First-principles data

[LDA] In3BiSe6 [P2_1/m], Pb on the In site (Pb_In) (site 2 of 3), 1/12 substitution (remark: doubtful): total magnetic moment per cell = 0.000 Bohr magnetons, highest spin moment of any atom = 0.000 Bohr magnetons
[vdW-DF3-opt1] In3Hf2Mg(110) [P4/mmm], film 6.6 angstroms in thickness (remark: doubtful: it includes the strain energy of another functional's geometry): surface energy γ = 1.2 J/m²
[PBEsol] InSnAuSe3(110) [Cmcm], film 11.5 angstroms in thickness: surface energy γ = 0.4 J/m²
[r²SCAN] GaPt3Sc4 [R-3m], neutral vacant Sc site (Va_Sc) (8-fold site), 32-atom simulation cell: mean outward NN displacement Δr around the defect = -0.239 Å, displacement d_max of the most displaced host atom = 0.771 Å
[r²SCAN] In7GaAs4Sb4 [Pm], Te substituting for As (site 4 of 4), 1 in 8 (remark: doubtful): substitution energy = 0.1 eV
[HISS] Ga2SiSe [I-42d]: me* = 0.20 m₀
[EAM (force field)] AlCuNiZr(110) [F-43m], film 6.5 angstroms in thickness: surface energy γ = 1.7 J/m²
[HSE06] Fe5Co [P-3m1], (11-20) surface, 4.0 Å film: density of states within about 0.2 eV of the Fermi energy = 0.452 states/eV per atom, degree of spin polarisation around EF = -56.44 %, highest spin moment of any atom = 3.131 Bohr magnetons
[r²SCAN] CoPtGe, thin (010)-oriented layer, around 9 Å in thickness, indices relative to the ordered structure's axes, outermost Co exchanged for Ir: density of states within about 0.2 eV of the Fermi energy = 0.625 states/eV per atom
[r²SCAN] tetragonal TiBe12, Mg on the Ti site (Mg_Ti), 1/4 substitution: substitution energy = 2.5 eV
[r²SCAN] W3Mo5 [P4mm]: density of states within about 0.4 eV of the Fermi energy = 0.545 states/eV per atom
[mBEEF] Al3V2 [C2/m], neutral Al-on-vanadium antisite (Al_V), 30-atom simulation cell: density of states within about 0.4 eV of the Fermi energy = 0.453 states/eV per atom
[EAM (force field)] Ni4PdCo(11-20) [P3m1], film 3.8 angstroms in thickness: surface energy γ = 2.0 J/m²
[PBEsol] Ga4ZnCu3Ca2 [P-4m2]: density of states within about 0.4 eV of the Fermi energy = 0.403 states/eV per atom
[optB88-vdW] Ca8Sr4Ba(110) [C2/m], film 15.5 angstroms in thickness: density of states within about 0.2 eV of the Fermi energy = 1.394 states/eV per atom
[r²SCAN+rVV10] Ta2Zr3Ge3 [P6_3/mcm], Nb on the Zr site (Nb_Zr), 1/12 substitution: density of states within about 0.4 eV of the Fermi energy = 0.543 states/eV per atom
[r²SCAN] In2PdIrBa(100) [P4/nmm], film 9.3 angstroms in thickness: surface energy γ = 0.8 J/m²
[N12] SrCaAl2O5 [Cm] (remark: doubtful: it includes the strain energy of another functional's geometry): Ca2Al2O5–Sr2Al2O5 mixing energy (Ima2 endmembers as reference) = 13.78 meV/atom
[PBEsol+DMFT] CuPd8Si2(001) [Immm], film 11.4 angstroms in thickness: maximum dynamically screened moment of a d shell in the paramagnetic state = 0.017 Bohr magnetons, largest instantaneous d-shell magnetic moment = 0.706 Bohr magnetons, quasiparticle mass enhancement = 1.026
[r²SCAN-L] PtInAgO4 [Imma], Ni on the Ag site (Ni_Ag), 1/4 substitution (remark: doubtful: the moment doesn't fit the electron count, so bands are partly filled on this k-mesh): total magnetic moment per cell = 1.497 Bohr magnetons, highest spin moment of any atom = 1.408 Bohr magnetons
[TM] Mg6InSn [P4/mmm], Pb substituting for In, 1 in 8 (remark: doubtful: it includes the strain energy of another functional's geometry): substitution energy = 0.2 eV
[revM06] CuInSnTe3Se [P1]: calculated energy band gap = 2.6 eV
[PBEsol] CoIr [I4_1/amd]: density of states within about 0.4 eV of the Fermi energy = 1.273 states/eV per atom, degree of spin polarisation around EF = -14.38 %, highest spin moment of any atom = 0.849 Bohr magnetons
[r²SCAN+SOC] PtNa2Te2(100) [Cmc2_1], film 7.8 angstroms in thickness (remark: doubtful: it includes the strain energy of another functional's geometry): surface energy γ = 0.6 J/m²